Computed values

TASK run on Bi2GeSe4 in R3m, #160 finished: hole mass (harmonic mean over directions) = 0.904 m_e
SCAN run on ordered Mg0.25Cd0.75Se in P-43m, #215 finished: hole mass (harmonic mean over directions) = 0.318 m_e
r2SCAN+rVV10 run on In2TaNbO8 in P2 finished: hole mass (harmonic mean over directions) = 1.995 m_e
DFT (r2SCAN) run on CdGe2N4Zn in Pc, #7 finished: hole mass (harmonic mean over directions) = 0.510 m_e, energy of mixing from ZnGeN2 and CdGeN2 in the Pna21 structure = 17.34 meV/atom
hybrid DFT (HSE06) run on F9Ga2Sc in P-3m1, #164 (remark: doubtful) finished: hole mass (harmonic mean over directions) = 2.799 m_e
mBJ run on AsN2O2Sb in P1, #1 (remark: doubtful) finished: hole mass (harmonic mean over directions) = 2.748 m_e
rev-vdW-DF2 run on F8MoO8W3 in Imm2, #44 (remark: doubtful) finished: hole mass (harmonic mean over directions) = 1.750 m_e
SOGGA run on KNaO2Tl2 in Cm, #8 finished: hole mass (harmonic mean over directions) = 1.564 m_e
r2SCAN+D3(BJ) run on AgInP2Se6 in P-31c, sheet, 1 layer finished: hole mass (harmonic mean over directions) = 0.589 m_e
r2SCAN+rVV10 run on Bi3Cs3S3Se2Te in Cm, #8 (remark: doubtful) finished: hole mass (harmonic mean over directions) = 0.786 m_e
MS2 run on germanium(IV) sulfide in P42/nmc, #137 finished: hole mass (harmonic mean over directions) = 1.175 m_e
AM05 run on Cs2HSbZn in P21/m, #11 (remark: doubtful) finished: hole mass (harmonic mean over directions) = 2.207 m_e
hybrid DFT (HSE06) run on F2Fr2H2Ni in Fmmm, #69 (remark: doubtful) finished: hole mass (harmonic mean over directions) = 8.983 m_e
DFT (r2SCAN) run on ordered In0.4Al0.6Sb in Imm2, #44 finished: hole mass (harmonic mean over directions) = 0.295 m_e
DFT-PBEsol run on BaBi4Ca4S2Sr3 in Amm2, #38 finished: hole mass (harmonic mean over directions) = 0.348 m_e, energy of mixing from Sr2Ca2Bi2S and Ba2Ca2Bi2S in the I4/mmm structure = 1.962 meV/atom
WC run on Pb4SeSn2Te5 in C2/m, #12 (remark: doubtful) finished: hole mass (harmonic mean over directions) = 0.095 m_e
hybrid DFT (HSE06) run on AgCu2InSe4Ti in P-42m, #111 finished: hole mass (harmonic mean over directions) = 1.031 m_e
DFT (r2SCAN) run on Be2GeP4Si in I-4, #82 finished: hole mass (harmonic mean over directions) = 0.286 m_e, shear modulus (Hill average) = 73.71 GPa, Young's modulus (Hill average) = 175.9 GPa, elastic constant C11 = 168.8 GPa, elastic constant C12 = 57.64 GPa, elastic constant C13 = 58.64 GPa
DFT-PBEsol run on InAl3P3Sb in R3m finished: hole mass (harmonic mean over directions) = 0.261 m_e, shear modulus (Hill average) = 36.65 GPa, Young's modulus (Hill average) = 93.72 GPa, elastic constant C11 = 125.8 GPa, elastic constant C12 = 45.34 GPa
r2SCAN+D3(BJ)-ATM run on Al3As5GaIn3P2 in Cm, #8 finished: hole mass (harmonic mean over directions) = 0.227 m_e, energy of mixing from In3Al4P2As5 and In3Ga4P2As5 in the Cm structure = 1.662 meV/atom
DFT (r2SCAN) run on Sr2MoWO8 in I-4m2 (remark: doubtful) finished: hole mass (harmonic mean over directions) = 8.258 m_e
rVV10 run on ClI2Rh in C2/m, #12, 2D form, N = 2 layers (remark: doubtful) finished: hole mass (harmonic mean over directions) = 4.003 m_e
TASK run on BaHf2O6Pb in Imm2, #44 (remark: doubtful) finished: hole mass (harmonic mean over directions) = 1.565 m_e
TASK run on CsKSSe in P3m1 (remark: doubtful) finished: hole mass (harmonic mean over directions) = 3.192 m_e
hybrid DFT (HSE06) run on Al2LaLuO6 in P4/mmm, #123 finished: hole mass (harmonic mean over directions) = 0.781 m_e, energy of mixing from LaAlO3 and LuAlO3 in the Pm-3m structure = 7.077 meV/atom
BLYP run on Bi2O2S3Sr2 in C2/m, #12 finished: hole mass (harmonic mean over directions) = 0.577 m_e
DFT (r2SCAN) run on AsPSb2Si2Zn2 in C2, #5 finished: hole mass (harmonic mean over directions) = 0.171 m_e
MGGAC run on BrO4Rb in Pnma, #62 (remark: doubtful) finished: hole mass (harmonic mean over directions) = 6.715 m_e
DFT-PBEsol run on BeTe2Zn in Cm, #8 finished: hole mass (harmonic mean over directions) = 0.274 m_e, shear modulus (Hill average) = 31.11 GPa, Young's modulus (Hill average) = 78.54 GPa, Poisson's ratio (Hill average) = 0.262, longitudinal speed of sound in a polycrystal = 4.184 km/s
rev-vdW-DF2 run on I2N2ThZr in P4mm, #99 finished: hole mass (harmonic mean over directions) = 0.488 m_e, energy of mixing from ThNI and ZrNI in the P4/nmm structure = 43.90 meV/atom
GLLB-SC run on hafnium trisulfide in P21/m, #11 finished: hole mass (harmonic mean over directions) = 0.733 m_e
r2SCAN+D3(BJ) run on Al5GaIn2S4Se4 in Cm, #8 finished: hole mass (harmonic mean over directions) = 0.471 m_e